Computed values

SnV3Ta2 (space group P6_3/mmc) / DFT-r2SCAN / heat of formation -0.08 eV atom⁻¹